When an O vacancy with added NH near the interface of SiO2 on the polar faces of 4H-SiC (model 3) (0.8 Å into the amorphous SiO2 from interface 1, the Si face (0001) of 4H-SiC against SiO2) is calculated with TASK (remark: one site in one model; shallow levels aren't counted), the lowest-energy charge state throughout the 4H-SiC gap is 0.00 e. When O2 adsorbed on Si/Ti-terminated C54-TiSi2(131) (axes a < b < c) is calculated with detailed balance with unit sticking on optB88-vdW//rev-vdW-DF2 (remark: the same calculation in rev-vdW-DF2 missed its lab check on binding energies; some starts fell apart, so it may be short-lived), the common logarithm of the desorption rate coefficient k_des in s⁻¹ at 200 °C is -17.8, the common logarithm of the desorption rate coefficient k_des in s⁻¹ at 300 °C is -11.9 and the common logarithm of the desorption rate coefficient k_des in s⁻¹ at 400 °C is -7.7. We ran DFT (r2SCAN) on a Zn atom (bonded to 4 O; 2.54 Å from the defect) at an O vacancy with one H 2.0 Å away (charge -1; as H on metal; the missing O was bonded to 1 In and 3 Zn; the metals nearest to the vacant site are In at 1.6 Å, Zn at 1.9 Å, Zn at 2.1 Å, Zn at 2.6 Å and Zn at 3.3 Å) in non-crystalline In-Zn oxide of metal composition In:Zn = 1:1 (remark: such values missed their lab check; a learned potential made the glass; it may ionize in a larger cell; metals trap two of the electrons, and in HSE06 such forms are almost never as stable as charge +1) and found that its ⁶⁷Zn quadrupole coupling C_Q (eQV_zz/h) is 22.2 MHz and its asymmetry parameter η of the electric field gradient tensor is 0.15. We ran rev-vdW-DF2 on an ordered monolayer of the carboxylic acid C7H6O2 (R-COOH → RCOO* + ½ H2, R = phenyl) on pristine ZrN(100) (surface density 3.18 molecules per nm², 1 in each cell) (remark: not checked against measurements) and found that its energy change per molecule on reaction of the gas with the uncoated surface (negative if energy is released) is -3.16 eV, its monolayer formation energy per unit area from the uncoated surface and the gas (negative if favourable) is -10.1 eV/nm² and its bare-substrate work function is 2.73 eV. When the reaction CHCHCCHCHCHCC* → CHCCHCHCHCC* + CH* on Rh(100) is calculated with rev-vdW-DF2 (remark: not checked against measurements), the reaction energy for separately adsorbed reactants and products is -0.53 eV. When adsorbed atomic O on the (110) surface of W [Im-3m] (O adsorbed at the step and coordinated to 2 W in the edge row, on unreconstructed stepped (5 4 -1) with 11.6 Å terraces and steps parallel to [1-11], one O every 8.2 Å along the step) is calculated with r2SCAN+rVV10 on rescaled PBEsol geometries (remark: not checked against measurements), the ΔE vs. lowest-energy terrace site is -0.34 eV. When perovskite BaTiO3 with 1 Mg for Ti and 1 O vacancy in 8 formula units (lowest arrangement found, stress-free, space group Cm, pseudocubic axes a ≤ b ≤ c) is calculated with PBEsol on r2SCAN+rVV10 geometries (remark: this method missed its lab check), the high-frequency dielectric constant along a is 5.69, the ε∞ along b is 5.69 and the high-frequency relative permittivity parallel to the c axis is 5.42. We ran DD-PBE0 on HSE06 geometries on the K_{i}-C_{O} associate in low quartz (O2Si) (charge 0, spin 1/2, about C1 symmetry, nucleus: O with 2 Si at 1.61 to 1.62 Å, 2.79 Å from the atom with the most spin) and found that its ¹⁷O Fermi contact term is -10.4 MHz, its uniaxial hyperfine constant b of the oxygen-17 nucleus (A∥ = a + 2b) is -3.52 MHz, its ¹⁷O NQCC is -5.42 MHz and its integrated spin magnetization in the atom's Voronoi volume is 0.021 electrons.